Calculated properties

Compound  Space group  Theory  Highest principal refractive index n_max (λ → ∞)  Wemple–DiDomenico oscillator energy [eV]
MgCN2  R-3m  r²SCAN with the gap of HSE06, with independent particles  2.30  8.3
MgHfN2  I41/amd  r²SCAN with the gap of HSE06, with independent particles  2.63  6.1
bixbyite Ga2O3  -  r²SCAN with the gap of HSE06, with independent particles  1.90  10.9
ordered Sn0.25Ge0.25Si0.5  I-42d  r²SCAN with the gap of HSE06, with independent particles  3.64  3.6